Computed values

When CH3OH* on dmbd-precovered Ru(0001) (1.3 dmbd/nm²) (1.59 nm² cell, dmbd: 2,3-dimethylbutadiene) is calculated with RPBE//rev-vdW-DF2 (remark: the same calculation in rev-vdW-DF2 missed its lab check on clean surfaces; the clean surface's cell may differ in width), the change in adsorbate binding energy from the clean surface (positive = weakened, negative = strengthened) is 0.15 eV.